Simulation summary

- wurtzite GaN in P63mc: DFT-r2SCAN mean electronic relative permittivity 5.424, long-wavelength refractive index (mean over directions) 2.329; vs experiment: electronic permittivity = 5.35, refractive index = 2.33
- PbSn₄Te₅ in No. 139: PET-MAD-S 1.6 (machine-learned potential) volume 33.1 Å³/atom
- Zn₃GaPAs₂ in No. 187, using the Zn₃InPAs₂ cell parameters: DFT-r2SCAN mean distance to the nearest neighbour 2.489 Å, mean distance from the Ga site to its 6 nearest neighbours 2.915 Å
- K2NiCl4 in P4/mmm: DFT-HSE06 computed smallest direct gap 3.487 eV
- Zn5S4Te in I-4m2: Stillinger-Weber (force field) (remark: without LO-TO splitting) top optical phonon 457 cm-1
- Ga₂SeS, sheet, strained +2% along both in-plane axes: vdW-DF-cx (remark: doubtful) electron affinity 4.34 eV
- PdFe in No. 166: DFT-PBEsol density of states within about 0.2 eV of the Fermi level 0.827 states/eV per atom, mean Fermi velocity 3.980 10⁵ m/s, spin polarisation near the Fermi level -66.62 %, largest spin moment on one atom 2.839 μB, Drude plasma energy (mean over directions) 6.359 eV, Drude plasma energy (in the basal plane) 6.754 eV; vs experiment: PdFe (CuAu (L1_0) type, ordered, P4/mmm): ordered moment = 2.9 μB (for Fe, extrapolated to 0 K, neutron diffraction and magnetization)
- SnGe₂SiO₈ in No. 47, -0.75% biaxial strain parallel to (001): rigid-ion Morse (force field) energy relative to the unstrained cell 2.378 meV/atom, mean in-plane stress, positive in tension -5.286 GPa
- Mg₃ZnO₄ in No. 123, [001] axis strained by -3.6%, remaining dimensions unchanged: vdW-DF-cx energy relative to the unstrained cell 12.83 meV/atom, uniaxial stress, positive in tension -12.83 GPa
- La₂MnFeO₆ in No. 148: PET-OMat-S (machine-learned potential) (remark: without LO-TO splitting) top optical phonon 565 cm-1
- ScAlIn₂N₄ in No. 10: PET-OMAD-S (machine-learned potential) volume 11.2 Å³/atom
- Co₃NiSi₄ in No. 146, -1% biaxial strain parallel to (112̄0): PET-OMAD-S (machine-learned potential) energy relative to the unstrained cell 2.776 meV/atom, mean in-plane stress, positive in tension -4.231 GPa
- germanium (Ge): DFT-PBE bulk modulus 59 GPa; vs experiment: bulk modulus = 77.2 GPa (diamond, 298 K)
- FeNiB2 in Amm2: PET-OMat-S (machine-learned potential) volume 8.0 Å³/atom
- W2MoReS8 in P3m1, +3% shear strain between [1-100] and [0001]: r2SCAN+D3(BJ) mean distance to the nearest neighbour 2.397 Å, shortest distance from W to its first shell of neighbours 2.405 Å, longest distance from W to its first shell of neighbours 2.408 Å
- NaBi₂NbO₆ in No. 99: DFT-PBE volume 15.1 Å³/atom
- MgHfSi in P63/mmc: MACE-MPA-0 (machine-learned potential) energy of formation -0.21 eV/atom
- SrZrPt2Bi2 in R3m, +2.25% biaxial strain in the (0001) plane: DFT-PBE volume 27.3 Å³/atom
- Mg2SiGeN4 in Pc, +1.5% biaxial strain in the (010) plane: HSE06@PBE computed smallest direct gap 4.864 eV
- SiGe₇ in No. 156: Tersoff (force field) lowest optical phonon at the zone centre (negative if imaginary) 74.57 cm⁻¹
- MnCo₂NiAl₄ in No. 47, P4/mmm-ordered: SevenNet-l3i5 (machine-learned potential) volume 12.1 Å³/atom
- MnPtAs in P42/mmc, on the lattice of MnPtSb: DFT-PBEsol density of states within about 0.2 eV of the Fermi level 0.445 states/eV per atom, spin polarisation near the Fermi level -10.90 %, largest spin moment on one atom 4.109 μB
- CaPbTi₂O₆ in No. 99, external pressure of 10 GPa: DFT-PBE volume 11.6 Å³/atom
- BaPb₂P₂ in No. 164: DFT-r2SCAN energy of formation -0.63 eV/atom
- BaIn₂Te₄, sheet, using the BaBi₂Te₄ cell parameters: DFT (LDA) mean electron mass 0.29 m_e
- titanium aluminide (TiAl) in No. 129: DFT-PBEsol volume 16.1 Å³/atom
- C14 Laves phase TiFe₂ in No. 194, -1.5% biaxial strain parallel to (0001): DFT-PBEsol strain normal to the (0001) plane 1.353 %
- In2GaAs3 in P3m1, P3m1 order with 33% unlike pairs: DFT-PBE energy of formation -0.24 eV/atom
- Pb₆O in No. 163, -3% (0001) biaxial strain, out-of-plane dimension fixed: DFT-PBE (remark: doubtful) energy relative to the unstrained cell 14.55 meV/atom
- Be₂Zn₃S₄Se in No. 160, +2.4% strain applied along the [112̄0] axis: PBE0 computed smallest direct gap 4.613 eV
- CoCu in P-6m2, -1.6% uniaxial strain along [11-20]: DFT-PBEsol density of states within about 0.2 eV of the Fermi level 1.025 states/eV per atom, mean Fermi velocity 3.151 10⁵ m/s, spin polarisation near the Fermi level -67.81 %, largest spin moment on one atom 1.684 μB, energy relative to the unstrained cell 2.521 meV/atom
- HfSSe in No. 160, using the MoSSe cell parameters: PBE+D3(BJ) density of states within about 0.2 eV of the Fermi level 0.618 states/eV per atom, mean Fermi velocity 3.080 10⁵ m/s